Simulation summary

rev-vdW-DF2 run on SnPtSSe3 (space group C2/m) finished: a-axis lattice constant = 23.16 Å, unit-cell parameter b = 3.767 Å, c-axis lattice parameter = 6.518 Å, D_calc = 7.075 g/cc, mean nearest-neighbor separation = 2.518 Å, β (conventional cell) = 105.8 degrees
rev-vdW-DF2 run on TaNb2N3 (space group R32), (10-10) surface, 8.8 Å film (remark: doubtful: it includes the strain energy of another functional's geometry) finished: surface formation energy = 3.38 J/m2